Simulation summary

Pb3CdS4 (#166)
functional: PET-MAD-S 1.6 (machine-learned potential)
elastic constant C44: 32.02 GPa

NaCl-type neodymium monosulfide
functional: r2SCAN
bulk modulus: 113 GPa